Simulation summary

[r²SCAN+rVV10] clean (100) facet of the cubic polymorph of TaN (distorted structure), surface Ta atom (bonded to 5 N, and to P of the adsorbate; 0.6 Å below the adsorbate-free surface's top heavy atom) beside intact adsorbed PH3, surface coverage 0.65 nm⁻² (remark: the thin slab distorts; the surface is metastable, as it has a lower form): shortest Ta–N bond = 2.20 Å, longest Ta–N bond = 2.28 Å, length of the Ta-P bond to the adsorbed species = 2.58 Å